First-principles data

## CaAgSb (F-43m)
PBEsol results
frequency of the lowest Γ-point optical mode (negative values denote imaginary frequencies): 123.7 1/cm

## AuBa2BrO2 (R-3m, #166)
PBEsol results
frequency of the lowest Γ-point optical mode (negative values denote imaginary frequencies): 42.06 1/cm
mean clamped-ion dielectric constant: 3.929
mean long-wavelength refractive index: 1.982
extraordinary minus ordinary refractive index: 0.014

## Al4S3Se3 (Cm, #8), ε_[001] = -1%, uniaxial
r²SCAN+D3(BJ) results
frequency of the lowest Γ-point optical mode (negative values denote imaginary frequencies): 54.55 1/cm

## Al2As4BIn (P3m1, #156)
PBEsol results
frequency of the lowest Γ-point optical mode (negative values denote imaginary frequencies): 40.39 1/cm

## anti-Ruddlesden-Popper Ca4OSb2
PBEsol results
frequency of the lowest Γ-point optical mode (negative values denote imaginary frequencies): 75.32 1/cm

## BrHg2I (P4_2cm, #101)
HSE06+D3(BJ) results
frequency of the lowest Γ-point optical mode (negative values denote imaginary frequencies): -131.7 1/cm

## S5SeSnZr2 (P3m1, #156), at 3 gigapascals
HSE06+D3(BJ) results
frequency of the lowest Γ-point optical mode (negative values denote imaginary frequencies): 38.85 1/cm

## Nb2Pt (I4/mcm, #140), (001) in-plane biaxial strain of +0.8%
PET-MAD-S 1.6 (machine-learned potential) results
frequency of the lowest Γ-point optical mode (negative values denote imaginary frequencies): 85.64 1/cm

## AlCd2LiS4 (I-42m, #121)
PET-OMat-S+D3(BJ) (machine-learned potential) results
frequency of the lowest Γ-point optical mode (negative values denote imaginary frequencies): 66.27 1/cm

## Ba2CdB2O6 (C2/m), +3% uniaxial strain along [010]
r²SCAN results
frequency of the lowest Γ-point optical mode (negative values denote imaginary frequencies): 78.88 1/cm
mean clamped-ion dielectric constant: 3.374
mean long-wavelength refractive index: 1.837

## In2O5SeSr3 (P4/mmm, #123)
HSE12s results
frequency of the lowest Γ-point optical mode (negative values denote imaginary frequencies): -83.89 1/cm

## O6SbScZn2 (R3, #146)
r²SCAN results
frequency of the lowest Γ-point optical mode (negative values denote imaginary frequencies): 101.8 1/cm
mean clamped-ion dielectric constant: 4.224
mean long-wavelength refractive index: 2.055
extraordinary minus ordinary refractive index: -0.032

## MgPt2ScY (I-4m2, #119), (001) in-plane biaxial strain of +1.5%
HSE06 results
frequency of the lowest Γ-point optical mode (negative values denote imaginary frequencies): 49.61 1/cm

## NbRhPb (F-43m)
PET-OMat-S (machine-learned potential) results
frequency of the lowest Γ-point optical mode (negative values denote imaginary frequencies): 156.6 1/cm

## O6Pd2Ti (P-31m, #162)
r²SCAN results
frequency of the lowest Γ-point optical mode (negative values denote imaginary frequencies): 198.0 1/cm

## Ba2V2Se2OF2 (I4/mmm)
SevenNet-0 (machine-learned potential) results
remark: not the ground state
frequency of the lowest Γ-point optical mode (negative values denote imaginary frequencies): -190.4 1/cm

## InGaAl2N4 (I-4), +3% biaxial strain in the (001) plane, other dimensions held
CHGNet 0.3.0 (machine-learned potential) results
frequency of the lowest Γ-point optical mode (negative values denote imaginary frequencies): 150.5 1/cm

## Ga2IrRuY (I-4m2, #119)
PET-OMat-S (machine-learned potential) results
frequency of the lowest Γ-point optical mode (negative values denote imaginary frequencies): 83.22 1/cm

## HfO3Zn (R3c, #161), ε_[1-100] = -0.75%, uniaxial
PBEsol results
frequency of the lowest Γ-point optical mode (negative values denote imaginary frequencies): 79.93 1/cm
mean clamped-ion dielectric constant: 4.827
mean long-wavelength refractive index: 2.197

## Br2CdClRb (P2_1/m, #11), (001) in-plane biaxial strain of -1.5%
r²SCAN results
frequency of the lowest Γ-point optical mode (negative values denote imaginary frequencies): 40.66 1/cm
mean clamped-ion dielectric constant: 3.069
mean long-wavelength refractive index: 1.752

## Al5As2N2Sb (R3m, #160)
PET-OMAD-S (machine-learned potential) results
frequency of the lowest Γ-point optical mode (negative values denote imaginary frequencies): 35.52 1/cm

## Al2Ru5Ta2Ti (P4/mmm, #123)
PBEsol results
frequency of the lowest Γ-point optical mode (negative values denote imaginary frequencies): 57.50 1/cm
ρab (phonon-limited, 300 K): 9.753 uOhm cm
λe-ph: 0.214
electronic mean free path at T = 300 K: 20.92 nm

## C2CsCu (P4_2/mmc, #131)
PBEsol results
remark: doubtful: two programs disagree under PBEsol
frequency of the lowest Γ-point optical mode (negative values denote imaginary frequencies): 28.47 1/cm

## MoC (Cmcm)
PET-MAD-S 1.6 (machine-learned potential) results
frequency of the lowest Γ-point optical mode (negative values denote imaginary frequencies): 134.9 1/cm

## barium metaniobate (BaNb2O6) (C2/m, #12), ε_[001] = -2.4%, uniaxial
HSE06 results
frequency of the lowest Γ-point optical mode (negative values denote imaginary frequencies): 81.60 1/cm

## hexagonal GePd2, (0001) in-plane biaxial strain of -3%
HSE12s results
frequency of the lowest Γ-point optical mode (negative values denote imaginary frequencies): 65.79 1/cm

## Ba2SeH2 (I4/mmm)
PBEsol results
frequency of the lowest Γ-point optical mode (negative values denote imaginary frequencies): 73.04 1/cm
mean clamped-ion dielectric constant: 5.452
mean long-wavelength refractive index: 2.335
extraordinary minus ordinary refractive index: 0.001

## InO8Sc3Sr2 (Cm, #8), (100) in-plane biaxial strain of +0.75%
r²SCAN results
frequency of the lowest Γ-point optical mode (negative values denote imaginary frequencies): 82.12 1/cm

## Hf4S5Te3 (Pm, #6), ε_[100] = +1.6%, uniaxial
r²SCAN+D3(BJ) results
frequency of the lowest Γ-point optical mode (negative values denote imaginary frequencies): 17.27 1/cm

## Al2AsSb (Pmn2_1, #31), at 6 gigapascals
PBEsol results
frequency of the lowest Γ-point optical mode (negative values denote imaginary frequencies): 14.32 1/cm
κl,avg (300 K): 12.58 W m⁻¹ K⁻¹
average lattice thermal conductivity of the isotopically pure crystal at 300 K: 12.66 W m⁻¹ K⁻¹

## MoRh (P4/mmm, #123)
vdW-DF2 results
frequency of the lowest Γ-point optical mode (negative values denote imaginary frequencies): 125.4 1/cm

## Pd3Se5Sn (R3, #146)
r²SCAN results
frequency of the lowest Γ-point optical mode (negative values denote imaginary frequencies): 80.05 1/cm